PBEsol on r2SCAN geometries predicts that an extra Mo atom in ordinary-density amorphous SiO₂ built by bond switching (in charge state 0, mean value across supercells) (remark: not checked against measurements; the glass is a bond-switching model) has an effective migration barrier over 10 Å, measured from the lowest site of 1.97 eV. PBEsol on r2SCAN geometries gives an extra Ir atom in amorphous Nb2O5 (charge +1, mean over cells) (remark: not checked against measurements; a learned potential made the glass) an effective migration barrier over 10 Å, measured from the lowest site of 2.32 eV. r2SCAN+rVV10 on r2SCAN geometries predicts that an added Rh atom in a-Ta₂O₅ (in charge state 0, mean value across supercells) (remark: not checked against measurements; a learned potential made the glass) has an effective migration barrier over 10 Å, measured from the lowest site of 1.26 eV. r2SCAN meta-GGA predicts that an extra W atom in amorphous SiOₓ with x = 1.5 (charge 0, mean over cells) (remark: not checked against measurements; the glass is a bond-switching model; an electronic state is unsure) has an effective migration barrier over 10 Å, measured from the lowest site of 3.54 eV. PBEsol on r2SCAN geometries gives a-SiOₓ, x = 1.5, with a single Ag interstitial (in charge state 0, mean value across supercells) (remark: not checked against measurements; the glass is a bond-switching model; charge or spin leaves the guest in some cells) an effective migration barrier over 10 Å, measured from the lowest site of 1.07 eV. r2SCAN meta-GGA gives an added Mn atom in organosilicate glass (SiCOH), methyl-to-silicon ratio 2:3 (in charge state +1, mean value across supercells) (remark: not checked against measurements; the glass is a bond-switching model) an effective migration barrier over 10 Å, measured from the lowest site of 0.78 eV. PBEsol on r2SCAN geometries predicts that an added Sn atom in a-LaAlO₃ (in charge state +2, mean value across supercells) (remark: not checked against measurements; a learned potential made the glass; a lower path may be missing) has an effective migration barrier over 10 Å, measured from the lowest site of 2.60 eV. HSE06 on r2SCAN geometries predicts that an Y atom dissolved interstitially in amorphous SiOCN with 11% H content (in charge state +1, mean value across supercells) (remark: not checked against measurements; the glass is a bond-switching model; an electronic state is unsure; a lower path may be missing) has an effective migration barrier over 10 Å, measured from the lowest site of 3.37 eV. PBEsol on r2SCAN geometries predicts that one excess Ta atom in organosilicate low-k dielectric (SiCOH) with 1/4 of bridges as CH₂ (in charge state 0, mean value across supercells) (remark: not checked against measurements; the glass is a bond-switching model; a lower path may be missing) has an effective migration barrier over 10 Å, measured from the lowest site of 3.24 eV. r2SCAN+rVV10 on r2SCAN geometries predicts that a single Sr impurity in hydrogenated a-SiC with 42% H (in charge state 0, mean value across supercells) (remark: not checked against measurements; the glass is a bond-switching model; a lower path may be missing; charge or spin leaves the guest in some cells) has an effective migration barrier over 10 Å, measured from the lowest site of 2.76 eV. DD-PBE0 on r2SCAN geometries predicts that an extra La atom in borosilicate glass with four B to 15 Si (charge +1, mean over cells) (remark: not checked against measurements; the glass is a bond-switching model; a lower path may be missing; an electronic state is unsure) has an effective migration barrier over 10 Å, measured from the lowest site of 2.54 eV. HSE06 on r2SCAN geometries gives an extra Ir atom in ordinary-density amorphous SiO₂ built by bond switching (in charge state 0, mean value across supercells) (remark: not checked against measurements; the glass is a bond-switching model) an effective migration barrier over 10 Å, measured from the lowest site of 2.13 eV. HSE06 on r2SCAN geometries predicts that an added Ge atom in a-TiO₂ (in charge state +4, mean value across supercells) (remark: not checked against measurements; a learned potential made the glass; a lower path may be missing) has an effective migration barrier over 10 Å, measured from the lowest site of 2.93 eV. PBEsol on r2SCAN geometries gives an interstitial Rh in organosilicate glass (SiCOH), CH3/Si = 1/3 (in charge state 0, mean value across supercells) (remark: not checked against measurements; the glass is a bond-switching model) an effective migration barrier over 10 Å, measured from the lowest site of 1.59 eV. HSE06 on r2SCAN geometries gives one Sc interstitial in organosilicate glass (SiCOH) with one CH3 per Si (in charge state +1, mean value across supercells) (remark: not checked against measurements; the glass is a bond-switching model; a lower path may be missing; a saddle is unconfirmed; charge or spin leaves the guest in some cells) an effective migration barrier over 10 Å, measured from the lowest site of 4.44 eV. HSE06 on r2SCAN geometries gives an extra Sc atom in amorphous Si2N2O (charge +1, mean over cells) (remark: not checked against measurements; a learned potential made the glass; a lower path may be missing; the guest binds to a flaw of the glass in some cells; the glass settles at the lowest site, which raises the barrier) an effective migration barrier over 10 Å, measured from the lowest site of 3.98 eV. PBEsol on r2SCAN geometries gives an added Ni atom in a-HfAl₂O₅ (in charge state +2, mean value across supercells) (remark: not checked against measurements; a learned potential made the glass; a lower path may be missing) an effective migration barrier over 10 Å, measured from the lowest site of 2.02 eV. r2SCAN+rVV10 on r2SCAN geometries predicts that an added Rh atom in a-CaMgSi₂O₆ (in charge state 0, mean value across supercells) (remark: not checked against measurements; a learned potential made the glass; a lower path may be missing) has an effective migration barrier over 10 Å, measured from the lowest site of 1.96 eV. r2SCAN meta-GGA gives an added Hf atom in a-HfO₂ (in charge state +4, mean value across supercells) (remark: not checked against measurements; a learned potential made the glass; a lower path may be missing; the glass settles at the lowest site, which raises the barrier) an effective migration barrier over 10 Å, measured from the lowest site of 5.14 eV. r2SCAN meta-GGA gives an added W atom in organosilicate glass (SiCOH), methyl-to-silicon ratio 2:3 (in charge state 0, mean value across supercells) (remark: not checked against measurements; the glass is a bond-switching model; an electronic state is unsure; a saddle is unconfirmed; a lower path may be missing; charge or spin leaves the guest in some cells) an effective migration barrier over 10 Å, measured from the lowest site of 5.46 eV. r2SCAN+rVV10 on r2SCAN geometries gives an added Y atom in a-La₂O₃ (in charge state +3, mean value across supercells) (remark: not checked against measurements; a learned potential made the glass; a saddle is unconfirmed; the glass settles at the lowest site, which raises the barrier; a lower path may be missing) an effective migration barrier over 10 Å, measured from the lowest site of 5.66 eV. HSE06 on r2SCAN geometries gives an extra Ir atom in amorphous GeS2 (charge +1, mean over cells) (remark: not checked against measurements; a learned potential made the glass; the guest binds to a flaw of the glass in some cells; a lower path may be missing) an effective migration barrier over 10 Å, measured from the lowest site of 3.09 eV. PBEsol on r2SCAN geometries predicts that an added Rh atom in a-TiO₂ (in charge state +3, mean value across supercells) (remark: not checked against measurements; a learned potential made the glass) has an effective migration barrier over 10 Å, measured from the lowest site of 3.06 eV. DD-PBE0 on r2SCAN geometries predicts that an added Ni atom in a-Al₃O₃N (in charge state 0, mean value across supercells) (remark: not checked against measurements; a learned potential made the glass; a lower path may be missing; an electronic state is unsure) has an effective migration barrier over 10 Å, measured from the lowest site of 2.25 eV.